First-principles data

- Al1 Cu1 Ti1 (space group I4mm), point defect Au(Cu), sublattice concentration 1/9: GGA-PBEsol substitution energy -0.4 eV
- fct CoPt, point defect Ca(Pt), sublattice concentration 1/16: GGA-PBEsol substitution energy 1.3 eV
- Co3 Ni1 Ti2 (space group R3̄m), point defect Hf(Ti), sublattice concentration 1/8: GGA-PBEsol substitution energy -0.3 eV
- Ni4 Ti3 (space group R3̄), point defect Pt(Ni) (8-fold site), sublattice concentration 1/16: GGA-PBEsol substitution energy -0.6 eV
- Au1 Pd4 W1 (space group Pmmm), point defect Ni(Pd) (next to 4 Au, 7 Pd and 1 W), sublattice concentration 1/24: r2SCAN+rVV10 substitution energy 0.5 eV
- palmierite-type barium orthovanadate, point defect Ir(V), sublattice concentration 1/8: TPSS (remark: doubtful: it includes the strain energy of another functional's geometry) substitution energy 8.6 eV
- L12 TaCo₃ (space group Pm3̄m), point defect Nb(Co), sublattice concentration 1/24: GGA-PBEsol substitution energy 1.4 eV
- TiSi3TaC5 (space group P3m1), W substituting for Ta, 1 in 4: GGA-PBEsol substitution energy 0.7 eV
- Li3SbS4 (space group I-42m), Sn substituting for Sb, 1 in 8: MACE-MPA-0 (machine-learned potential) substitution energy -0.3 eV
- Be3 Te4 Zn1 (space group P4̄3m), point defect As(Te), sublattice concentration 1/32: r²SCAN substitution energy 1.3 eV
- AuAg8In3 (space group P3m1), Li substituting for Ag (site 7 of 8), 1 in 32: r²SCAN substitution energy -0.6 eV
- stannite-type copper zinc tin selenide, point defect O(Se), sublattice concentration 1/16: vdW-DF-cx (remark: doubtful: it includes the strain energy of another functional's geometry) substitution energy -0.8 eV
- hexagonal close-packed aluminium, point defect Au(Al), sublattice concentration 1/36: r²SCAN substitution energy -0.3 eV
- Co2 O4 Rb5 (space group P1̄), point defect Fe(Co) (3-fold site), sublattice concentration 1/8: r²SCAN substitution energy -0.5 eV
- AlB2-type yttrium disilicide, point defect Sn(Y), sublattice concentration 1/8: HSE substitution energy 3.9 eV
- Ni6 Ta1 Zn1 (space group P4/mmm), point defect W(Ta), sublattice concentration 1/4: r²SCAN substitution energy 1.0 eV
- Mn2Ni5Si (space group Pbam), Fe substituting for Mn, 1 in 8: GGA-PBEsol substitution energy 0.4 eV
- CaTi2O4-type magnesium aluminium oxide, point defect Se(O) (next to 2 Al and 2 Mg), sublattice concentration 1/40: MACE-MPA-0 (machine-learned potential) substitution energy 7.9 eV
- α-plumbic oxide, point defect Ni(Pb), sublattice concentration 1/8: DFT-LDA (remark: doubtful: it includes the strain energy of another functional's geometry) substitution energy 2.0 eV
- Ni7 Ta1 (space group P6̄m2), point defect Cu(Ni) (site 1 of 3), sublattice concentration 1/21: MACE-MPA-0 (machine-learned potential) substitution energy -0.1 eV
- BaCa2Au2 (space group Cmc21), La substituting for Ba, 1 in 6: DFT-LDA (remark: doubtful: it includes the strain energy of another functional's geometry) substitution energy 0.2 eV
- Al4 Ir2 Ni1 Ru1 (space group P4mm), point defect Ag(Ir) (14-fold site), sublattice concentration 1/8: AM05 (remark: doubtful: it includes the strain energy of another functional's geometry) substitution energy 2.2 eV
- chalcopyrite AgInS2 (space group I-42d), Sc substituting for In, 1 in 8: PET-OMAD-S (machine-learned potential) substitution energy -2.7 eV
- Ba3Ag8Ga3 (space group P-1), La substituting for Ba (17-fold site), 1 in 6: r2SCAN+SOC (remark: doubtful: it includes the strain energy of another functional's geometry) substitution energy -0.6 eV
- In2Al3P5 (space group I-4m2), Sn substituting for P (next to 4 In), 1 in 25: HSE (remark: doubtful: it includes the strain energy of another functional's geometry) substitution energy 2.6 eV
- Al4 Ni2 Rh1 Ru1 (space group P4/mmm), point defect Co(Ru), sublattice concentration 1/4: GGA-PBEsol substitution energy 0.4 eV
- As3 Ga1 In3 N1 (space group P1), point defect Pb(Ga), sublattice concentration 1/4: r2SCAN+SOC (remark: doubtful: it includes the strain energy of another functional's geometry) substitution energy 1.4 eV
- D019 MoIr₃, point defect Zn(Ir), sublattice concentration 1/18: r2SCAN+SOC (remark: doubtful: it includes the strain energy of another functional's geometry) substitution energy 0.7 eV
- Mn2AuS4 (space group Fd-3m), Cu substituting for Au, 1 in 4: GGA-PBEsol substitution energy -0.8 eV
- C1 Co2 Fe1 Sc1 (space group P4/mmm), point defect Al(Co), sublattice concentration 1/12: GGA-PBEsol substitution energy 0.9 eV
- Ga4 In7 Sr3 (space group P1̄), point defect Cd(In) (5-fold site), sublattice concentration 1/14: r²SCAN substitution energy 0.1 eV
- dizinc stannate (space group Cmmm), point defect P(O) (3-fold site), sublattice concentration 1/16: GGA-PBEsol substitution energy 4.1 eV